Simulation summary

When an O atom (of a hydroxyl; neighbours Ga at 1.91 Å (which has 5 O), Ga at 1.95 Å (3 O); H at 1.007 Å; 1.01 Å from the defect) at interstitial H (charge -1; as a hydroxyl; nearest metals Ga at 2.4 Å, Ga at 2.5 Å, Ga at 2.6 Å, Ga at 2.6 Å and Ga at 2.9 Å) in amorphous Ga-Zn oxide (Ga:Zn = 5:1) is calculated with LAK on r2SCAN geometries (remark: such values missed their lab check; a learned potential made the glass; metals trap two of the electrons; includes a lasting rearrangement of the glass), the C_Q(¹⁷O) is 6.69 MHz and the asymmetry parameter η of the electric field gradient tensor is 0.35. We ran binary-encounter-Bethe (BEB) theory on Hartree-Fock orbitals with an ωB97M-V threshold on gaseous Se(OiPr)2 (name: diisopropoxoselenium) (remark: not checked against measurements) and found that its position of the maximum in the electron ionisation cross-section is 78 eV. When a Ga atom (neighbours O at 1.84, 1.84 and 1.87 Å; nearest metal Ga at 3.02 Å; 2.84 Å from the defect) with the most spin in its sphere at an O vacancy holding one H (charge 0; as H on metal; the missing O was bonded to 2 Ga and 2 Zn; nearest metals Zn at 1.8 Å, Ga at 2.1 Å, Zn at 2.6 Å, Ga at 2.8 Å and Zn at 3.1 Å) in a-GaZnO (Ga:Zn = 1:1) is calculated with HSE06 on r2SCAN geometries (remark: a learned potential made the glass; it may ionize in a larger cell; this form is never the stable one in HSE06), the s contribution to the local spin moment in the PAW sphere is 0.135 electrons, the on-site p spin magnetisation within the PAW radius is 0.092 electrons and the atomic d spin population ρd within the PAW radius is 0.006 electrons. We ran r2SCAN molecular dynamics on one impact of a neutral 15 eV Ar atom on adsorbate-free MgO(100) (at normal incidence, aiming point 0.1 Å from the highest-lying atom (O), impact line 0.09 Å from top O and 0.10 Å from Mg 2.1 Å deeper than the top, slab temperature 0 K, depths taken below the host's highest atom, negative above it) (remark: the total energy wasn't well conserved; one trajectory, not a mean) and found that its change in potential energy ΔU at t = 1.3 fs is -0.03 eV, its change in potential energy ΔU at t = 8.9 fs is 0.08 eV, its change in potential energy ΔU at t = 16.7 fs is 1.12 eV, its change in potential energy ΔU at t = 25.2 fs is 5.32 eV, its change in potential energy ΔU at t = 27.3 fs is 6.10 eV and its change in potential energy ΔU at t = 52.2 fs is 10.17 eV. We ran BEEF-vdW on rescaled rev-vdW-DF2 geometries on a single niobium atom substituted into the titanium lattice 4.5 Å beneath the (0001) face (remark: the same calculation in rev-vdW-DF2 missed its lab check on pure metals; magnetic, but relaxed without spin) and found that its Nb_Ti defect formation energy with chemical potentials from solid Nb and solid Ti is 0.32 eV. When an O atom (neighbours Ga at 1.82 Å (which has 4 O), Ga at 1.89 Å (4 O), Ga at 1.91 Å (4 O); 2.5 Å from the defect) at an O vacancy (charge +2; the missing O was bonded to 2 Ga and 2 Zn; nearest metals Zn at 2.1 Å, Ga at 2.2 Å, Ga at 2.5 Å, Zn at 2.6 Å and Zn at 3.1 Å) in amorphous Ga-Zn oxide (Ga:Zn = 1:2) is calculated with r2SCAN with a full core hole (remark: such values missed their lab check; a learned potential made the glass; includes a lasting rearrangement of the glass), the O K-edge absorption onset shift relative to the same atom without the defect is 0.21 eV and the O K-edge XAS spectral centroid relative to that of the same atom in the absence of the defect is -0.05 eV. We ran RPBE on Nb5B6 (Cmmm, No. 65) (a < b setting) (remark: not checked against measurements) and found that its combined area of the spin-up and spin-down Fermi surfaces is 24.1 Å⁻², its ⟨vF⟩ is 6.09 ×10⁵ m/s and its density of states at the Fermi level is 0.292 states/(eV atom). When an In atom (bonded to 5 O at 2.05 to 2.26 Å) in a-InGaO (In:Ga = 1:5) (quenched sample no. 4, free of defects) is calculated with LAK on r2SCAN geometries (remark: such values missed their lab check, which had only other elements; a learned potential made the glass), the indium-115 quadrupolar coupling C_Q is -161 MHz. When an O atom (bonded to 2 Ga and 1 Zn; 3.63 Å from the defect) at an O vacancy holding two H (charge 0; as two H on metals; the missing O was bonded to 2 In, 1 Ga and 1 Zn; nearest metals In at 2.0 Å, Ga at 2.3 Å, Zn at 2.6 Å, In at 2.6 Å and Zn at 3.5 Å) in amorphous InGaZnO4 of low density (4.75 g/cm³) is calculated with HSE06 on r2SCAN geometries (remark: such values missed their lab check; a learned potential made the glass; includes a lasting rearrangement of the glass), the C_Q(¹⁷O) is 5.34 MHz. We ran RPBE//rev-vdW-DF2 on the reaction HI* → H* + I* on Ru(0001) precovered with 2.9 tmm per nm² (1.02 nm² cell, tmm: trimethylenemethane) (remark: the clean surface's value is doubtful; it binds differently on the clean surface) and found that its difference in gas-referenced transition-state energy between the covered and clean surfaces (covered − clean) is 1.39 eV. When a near-interface As vacancy at Al2O3 on As-terminated GaAs(001) (9.4 Å into the GaAs from interface 1, the upper As-terminated (001) face of GaAs against Al2O3, at a site bonded to 4 Ga) is calculated with HISS (remark: one site in one model; the same calculation in HSE06 missed its lab check), the Fermi level position above the GaAs VBM where the stable charge state changes between +3 and +1 is 0.13 eV and the Fermi level position above the GaAs VBM where the stable charge state changes between +1 and -1 is 0.96 eV. We ran r2SCAN+rVV10 with HSE06 band edges on a Co(Mg) center in ordered Mg0.5Zn0.5Se (P-4m2, No. 115) (ordered alloy, under the most favorable growth conditions for the defect, Δμ_Co = 0 eV and Δμ_Mg = -2.31 eV relative to the elemental phases) (remark: not checked against measurements) and found that its defect formation energy ΔHD,q (q = +1, EF = EV) is -0.20 eV, its defect formation energy ΔHD,q (q = 0, EF = EV) is 0.07 eV, its defect formation energy ΔHD,q (q = -1, EF = EV) is 2.75 eV and its midgap formation energy is 0.07 eV. We ran DD-PBE0 on HSE06 geometries on the Mg(Ga)-Fe(Ga) associate in wurtzite gallium mononitride (charge 0, spin 2, about Cs symmetry, nucleus: Mg with 4 N at 2.02 to 2.14 Å, part of the defect, 3.15 Å from the atom with the most spin) (remark: the isotropic part lacks core polarization) and found that its ²⁵Mg isotropic hyperfine coupling constant is -0.77 MHz and its axial component b of the ²⁵Mg hyperfine tensor (A∥ = A_iso + 2b) is -0.12 MHz. When thermal ALD of Ni on Ni(111) from Ni(acac)2, then HCOOH (doses: 10 Pa for 2 s then 100 Pa for 10 s, with 5 s purges, acac: acetylacetonate) is calculated with a mean-field microkinetic model on r2SCAN+rVV10//rev-vdW-DF2 (worse than guessing on published processes) (remark: this model missed its lab check; the model has no sink for the precursor's carbon, so any that stays limits growth; no growth of Ni, with solid C favoured; that may be false, as this functional puts deposition too far uphill), the net Ni GPC at 100 °C is 0.00 atoms/nm² and the net Ni GPC at 200 °C is 0.13 atoms/nm². We ran rev-vdW-DF2//r2SCAN+rVV10 on the reaction SiHCl3(g) → SiHCl2* + Cl* (dissociative adsorption; SiHCl2 goes to the Ge atom and Cl to the Ga atom) at the two atoms of one dimer (bare Ge and bare Ga) on otherwise H-terminated Ge(001)-(2×1) (in-plane supercell area 2.56 nm²) (remark: not checked against measurements) and found that its adsorption energy before reaction (negative if bound) is -0.42 eV and its reaction energy from separated reactants to product is -1.27 eV. When a C dangling bond (backed by three Si) near the interface of SiO2 on the polar faces of 4H-SiC (model 2) (0.8 Å into the 4H-SiC from interface 2, the C face, (000-1), of 4H-SiC against SiO2, total charge 0, reaction: C• + H2 → C-H + H) is calculated with LC-ωPBE (remark: one path at one site in one model; the same calculation in HSE06 missed its lab check), the energy of the transition state with respect to the neutral dangling bond plus free H2 is 1.07 eV, the final-state energy relative to the isolated neutral dangling bond and gas-phase H2 is 0.66 eV and the total-energy change from separated reactants to separated products is 0.05 eV. When the reaction O-AlMeCl* + OH → O-AlMe(OH)* + Cl (ligand's substitution by a radical; following O-H* + AlMe2Cl → O-AlMeCl* + CH4; the grafted Al is bonded to one O and one OH of the surface) on α-cristobalite SiO2(101) with single silanols (one OH per surface Si) at 4.9 per nm² (in-plane supercell area 1.63 nm²) is calculated with RPBE//r2SCAN+rVV10 (remark: not checked against measurements), the energy change on going from the separated reactants to the separated products is -0.58 eV, the reaction energy ΔE, separated reactants → adsorbed products (before desorption) is -0.77 eV and the desorption energy of the gas-phase product is 0.19 eV. We ran r2SCAN ΔSCF on a Ti atom (bonded to 6 N at 1.72 to 2.54 Å; bonded to the added N; 0.4 Å outside the electrode's outer plane against the amorphous SiO2) at N on O's site (2.1 Å into the amorphous SiO2 from the electrode's outer plane) in a stack of amorphous HfO2 and amorphous SiO2 between TiN(001) electrodes with 1.7 more O per nm² (remark: atoms' shifts narrowly missed their lab check; one small model of the interface; the stack has a lower, rebuilt form) and found that its ΔBE (Ti 2p, same atom, with defect minus without) is -0.76 eV. When the wet-etch step in which aqueous F⁻ together with NH4⁺ breaks the Si-N bond of Si(CH3)(OH)2-NHSiH3 (cluster model for SiCN) (associative reaction path, 1 M etchant as a preformed complex, 3 added explicit waters) is calculated with PBE0-D3(BJ)/SMD//B3LYP-D4 (remark: this method missed its lab check; ωB97M-V's Si-N barriers are far below those from measured etch rates), the largest free energy barrier at 25 °C measured from the reactants or any preceding minimum is 60.4 kJ mol⁻¹ and the log10 of the per-bond transition state theory rate in s⁻¹ at 25 °C with 1 M preformed etchant complex is 2.2. When SiHCl3* → SiCl3* + H* on O-precovered, Si-terminated Mo3Si(110) (16.3 O/nm²) (slab cell with a surface area of 1.35 nm²) is calculated with RPBE//rev-vdW-DF2 (remark: the surface itself rearranges; counts from the reactant's rearranged layer; the top may be too high, as its layer is in a higher form than the reactant's; the search may have missed a lower arrangement of the layer; may include a further rebuilding of the surface; only an estimate, as no saddle converged), the energy of the activated complex relative to the reactant in the gas phase is 1.69 eV. When the •Ga≡N3 defect near the Al2SiO5/GaN(0001) interface (0.9 Å into the GaN from interface 1, the Ga face, (0001), of GaN against Al2SiO5, total charge 0, reaction: among the atoms of Ga• + H2, a step that breaks H-H and forms Ga-H) is calculated with HISS (remark: one path at one site in one model; a more direct path may be much lower; not checked against measurements), the energy barrier from the initial state to the transition state is 0.61 eV. When a Cr(Al) center in zinc-blende aluminium arsenide (most stable geometry for each charge state) is calculated with DD-r2SCAN (remark: not checked against measurements), the lowest diagonal component of the elastic dipole tensor in its principal axes, for charge state -1 and a Fermi level at the valence band edge (positive if it swells the crystal) is -0.6 eV, the P2 (principal elastic dipole components ordered P1 ≤ P2 ≤ P3, positive = expansive), q = -1, EF = E_VBM is 3.8 eV and the largest principal value of the elastic dipole tensor in charge state -1 with the Fermi level at the VBM (positive for lattice expansion) is 3.8 eV. When Ti(OiPr)4 adsorbed on bare β-Si3N4(0001) (molecular adsorption, coverage 0.67 nm⁻²) is calculated with ωB97M-V//r2SCAN+rVV10 (remark: not checked against measurements; the surface is metastable, as it has a lower form), the E_ads (negative for stable adsorption) is -6.58 eV. We ran r2SCAN ΔSCF on r2SCAN+rVV10 geometries on an N atom (in C9H24N3Ti; bonded to 2 C and Ti; one of 2 alike) of reacted Ti(NEtMe)4 (split into C9H24N3Ti (on Si and Ti) and C3H8N (on Ti)) on bare C54-phase TiSi2(001) (areal coverage of 0.64 per square nanometer) (remark: its lab check passed, but had no case like this; the thin slab distorts; the surface is metastable, as it has a lower form; other products may be lower) and found that its EB(N 1s) (EF = 0, calibrated to one experimental line) is 397.83 eV.